Computed values

Crystal & System & Functional & Result \\
\hline
gaseous Hf(OMe)3 & name: trimethoxohafnium & ωB97X-D3(BJ) & Hirshfeld charge on the Hf atom 0.66 e; Hirshfeld charge on each methoxo ligand -0.22 e; Hirshfeld spin population on the Hf atom 0.95; Hirshfeld spin population on each methoxo ligand 0.02 \\
gaseous HfCp2(OMe)2⁺ & doublet, cation of: bis(cyclopentadienyl)dimethoxohafnium & ωB97X-D3(BJ) & Hirshfeld charge on the Hf atom 0.65 e; least positive Hirshfeld charge on one cyclopentadienyl ligand 0.18 e; most positive Hirshfeld charge on one cyclopentadienyl ligand 0.46 e; Hirshfeld charge on each methoxo ligand -0.14 e; Hirshfeld spin population on the Hf atom 0.01; lowest Hirshfeld spin population on one cyclopentadienyl ligand 0.17 \\
gaseous Hf(NMe2)(OMe)⁺ & doublet, cation of: (dimethylamido)(methoxo)hafnium & ωB97X-D3(BJ) & Hirshfeld charge on the Hf atom 0.95 e; Hirshfeld charge on the dimethylamido ligand 0.09 e; Hirshfeld charge on the methoxo ligand -0.04 e; Hirshfeld spin population on the Hf atom 0.97; Hirshfeld spin population on the dimethylamido ligand 0.02; Hirshfeld spin population on the methoxo ligand 0.01 \\
gaseous Hf(SiH3)4 & name: tetrakis(silyl)hafnium & ωB97X-D3(BJ) & Hirshfeld charge on the Hf atom 0.54 e; Hirshfeld charge on each silyl ligand -0.13 e \\